First-principles data

DD-PBE0 on HSE06 geometries run on diamond-cubic germanium, antimony–vacancy pair (E center) (SbGe–VGe), at the measured lattice, charge 0, spin 1/2, about Cs symmetry, nucleus: Ge with 4 Ge at 2.45 to 2.47 Å, 4.09 Å from the atom with the most spin (remark: the isotropic part lacks core polarization) finished: ⁷³Ge isotropic HF parameter a = -14.2 MHz, uniaxial part (A∥ − A_iso)/2 of the Ge-73 hyperfine tensor = -1.87 MHz